Computed values

Within r2SCAN+U, MnCuNa2F8 (C2/m, #12) is found to have a spacing between the uppermost valence band and the next one of like spin of 0.38 eV.
Within r2SCAN, La5PdAg4 (P4/mmm) is found to have an Ag 4d PDOS per atom integrated over occupied states of 9.7 and a centre of gravity of the occupied Ag 4d states with respect to the Fermi energy of -5.07 eV.
Na2Ba2SrAl4F20 (P21/c) was studied in r2SCAN, where its electron density-of-states effective mass equals 0.58 m_e, its CB effective density of states at 300 K equals 1.1e+19 cm^-3, its ΔE to next CB equals 0.10 eV, its hole effective mass mp* equals 23 m_e, its mh* (DOS) equals 11 m_e and its effective density of states for holes at T = 300 K equals 9e+20 cm^-3.
C18H24CuN6O6 (P-1, #2) was studied in r2SCAN+rVV10, where its electron effective mass m* equals 32.00 m_e.
Within r2SCAN, Pd4Mg3Ca2 (Cmce, #64) is found to have a Ca 3d partial density of states at the Fermi level per eV per Ca atom of 0.30 and a Pd 4d partial density of states at the Fermi level per eV per Pd atom of 0.10.
RbSnPO4 (P21/m) was studied in r2SCAN, where its mean atoms-in-molecules (AIM) charge on Rb equals 0.89 e, its mean atoms-in-molecules (AIM) charge on Sn equals 1.42 e, its mean atoms-in-molecules (AIM) charge on P equals 3.85 e and its mean atoms-in-molecules (AIM) charge on O equals -1.54 e.
RhRuLa4 (C2/c, #15) was studied in r2SCAN, where its mean La Bader volume equals 30.4 Å³, its mean Ru Bader volume equals 32.4 Å³ and its mean Rh Bader volume equals 32.4 Å³.
Within r2SCAN, RhTi6As2 (P-62m, #189) is found to have a C11 of 258 GPa, a C12 of 110 GPa, a C13 of 102 GPa, a C33 of 211 GPa and a C44 of 92.7 GPa.
Sc5GeBi2 (Pnma, #62) was studied in r2SCAN, where its absolute value of eQV_zz/h at the bismuth nucleus equals 112 MHz and its maximum bismuth nuclear quadrupole resonance (NQR) frequency equals 17.3 MHz.
Fe3NiSr4O12 (Im-3m, #229) was studied in r2SCAN+U, where its Sr 4d partial density of states at the Fermi level per eV per Sr atom equals 0.010, its Ni 3d partial density of states at the Fermi level per eV per Ni atom equals 0.16, its Fe 3d partial density of states at the Fermi level per eV per Fe atom equals 0.088 and its O 2p partial density of states at the Fermi level per eV per O atom equals 0.32.
SmNdGeI2 (P3m1, #156) was studied in r2SCAN+rVV10, where its volume equals 34.7 Å3/atom.
Yb3Li4Ge2N6 (C2/m, #12) was studied in r2SCAN, where its mean Li Bader volume equals 3.0 Å³, its mean Yb Bader volume equals 15.5 Å³, its mean Ge Bader volume equals 9.4 Å³ and its mean N Bader volume equals 16.7 Å³.